First-principles data

Q: What does rVV10 give for skippenite (Bi2Se2Te) (space group R-3m) (+1.2% uniaxial strain along [0001])?
A: The mean electron mass is 0.11 electron masses.

Q: What does r²SCAN give for LaLiCdAs2 (space group P3m1)?
A: The mean electron mass is 0.55 electron masses.

Task: estimate the mTASK result for Bi₂PbBa₂ (space group Cmc2₁).
Answer: mean electron mass 0.46 electron masses

Task: estimate the LDA result for C5H3Br2N (space group Fmm2).
Answer: mean electron mass 2.03 electron masses

Q: What does vdW-DF give for pyrite-type titanium dioxide?
A: The mean electron mass is 0.81 electron masses.
In the lab, TiO2 (anatase, I41/amd) shows an electron mass of 1 m_e (smallest effective mass, slightly oxygen-deficient).

Task: estimate the r²SCAN+D3(BJ) result for Mg2In2S3Te2 (space group P-3m1).
Answer: mean electron mass 0.32 electron masses

Task: estimate the HSE result for Ga₄AlNP₄ (space group R3m).
Answer: mean electron mass 0.18 electron masses

Task: estimate the HSE result for Al₆N₅As (space group R3) (+1% equibiaxial strain in (0001), other strain components zero).
Answer: mean electron mass 0.25 electron masses